{"formula": "HfNbFe₃Rh", "sg": "P6₃mc, No. 186", "xc": "r2SCAN meta-GGA", "net moment [μB per atom]": 0.00}
{"formula": "SrAlSbO₄", "sg": "P2₁/c, No. 14", "xc": "r2SCAN meta-GGA", "density [g/cm³]": 4.77, "energy above competing phases [meV/atom]": 44, "cohesive energy [eV/atom]": 5.39}
{"formula": "LaBiPdS₅", "sg": "P2₁/c, No. 14", "xc": "r²SCAN+rVV10", "net moment [μB per atom]": 0.00}
{"formula": "V₃Mn₄Ga(310)", "sg": "Im3̄m, No. 229", "xc": "r2SCAN meta-GGA", "surface energy [J/m²]": 2.15}